Q: What does DFT (r2SCAN) give for LiAuS (Fddd)?
A: The hull distance is 0.0 meV/atom, the cohesive energy is 3.48 eV per atom, the density ρ is 6.85 g/cm^3 and the formation energy E_f calculated with spin–orbit coupling (SOC) is -0.815 eV per atom.

Task: estimate the DFT (r2SCAN) result for Mg₃Eu₂H₁₀ (C2/m).
Answer: E_form -0.43 eV per atom

Q: What does r²SCAN+U+rVV10 give for TiAl₂Br₈ (Pnnm)?
A: The Psp is 0.0 μC/cm2.

Task: estimate the HSE06 + spin-orbit coupling result for electrons in Ag2SnTe3 (Cmc21).
Answer: maximum PF/τ at 300 K with a Seebeck coefficient of at least 100 μV/K in magnitude 0.96 ×10¹⁰ W/(m K² s)

Q: What does DFT (r2SCAN) give for Zr₇Ca₂O₁₆ (R3̄) (T = 600 K)?
A: The phonon frequency below which 50% of the heat is carried is 83 1/cm and the phonon frequency below which 90% of the heat is carried is 184 1/cm.

Q: What does HSE06 + spin-orbit coupling give for holes in SrCa3Ti4O12 (Pm)?
A: The peak relaxation-time-normalized power factor at 300 K is 22 ×10¹⁰ W/(m K² s), the peak relaxation-time-normalized power factor at 600 K is 45 ×10¹⁰ W/(m K² s) and the peak relaxation-time-normalized power factor at 900 K is 54 ×10¹⁰ W/(m K² s).

Q: What does DFT (r2SCAN) give for GaCaBaF₇ (P2/c) (T = 300 K)?
A: The median mean free path of heat-carrying phonons is 11 nm, the median vg of heat-carrying phonons is 2.1 km/s and the median τph (heat carriers) is 4.6 ps.

Q: What does DFT (r2SCAN) give for Pr₃Si₂O₇Cl₃ (P2₁)?
A: The elastic modulus c44 is 47.5 GPa, the elastic modulus c55 is 51.8 GPa, the elastic modulus c66 is 44.3 GPa, the elastic modulus c15 is -2.4 GPa, the elastic modulus c25 is 3.5 GPa and the elastic modulus c35 is 2.0 GPa.